| crystal | system | method | remark | ΔE_rxn (species adsorbed separately) [eV] |
|---|---|---|---|---|
| reaction cyclo[C(CH2CH3)(O)CHCHCHCHCH]* → PhEt* + O* on Ru(0001) | PhEt: ethylbenzene | rev-vdW-DF2 | not checked against measurements | -1.38 |